DFT results

Ti₂NbRh₃ (110) (P4/mmm, tetragonal), film thickness 4.1 Å by rMS-RPBEl → work function 4.1 eV
In₂Ga₄Te₃S₃, antimony-on-tellurium substitution (Sb_{Te}) (next to 1 Ga and 2 In) in a sheet, 16.7% Sb doping by LDA (remark: doubtful) → work function 5.7 eV
B1 gallium antimonide by PBEsol → volume 23 A^3/atom
Zr₃CoAl₃Sn₂ (P-62m, hexagonal) by MACE-MPA-0 (machine-learned potential) → volume 19 A^3/atom
Te₄AsP₃S₂ (Cm, monoclinic) by PET-OMAD-S+D3(BJ) (machine-learned potential) (remark: doubtful: it relaxed to a cell whose proportions differ from the given one's by over 8%) → volume 22 A^3/atom
Mo₉NiSi₆ (C2, monoclinic) by r2SCAN+SOC → N(E) within ~0.4 eV of E_F 0.573 states/eV per atom
K2CaBr4 (C2/m) by HSE06 → minimum atomic pair distance r_min 2.855 Å
CoAuIn (11-20) (P3m1, trigonal), film thickness 8.9 Å by HSE06 (remark: doubtful: it includes the strain energy of another functional's geometry) → surface energy σ 0.7 J/m2
Ti₂RuCoSi₂ (100) (Pmn2₁, orthorhombic), film thickness 7.6 Å by PBEsol → surface energy σ 2.7 J/m2
Zr₃C (R-3m, rhombohedral) by PBEsol → volume 18 A^3/atom
TiMo₃ (010) (P2₁/m, monoclinic), film thickness 8.8 Å by r²SCAN → N(E) within ~0.2 eV of E_F 0.778 states/eV per atom
Sc₂AsSe (11-20) (R-3m, rhombohedral), film thickness 9.5 Å by PBEsol → N(E) within ~0.2 eV of E_F 0.483 states/eV per atom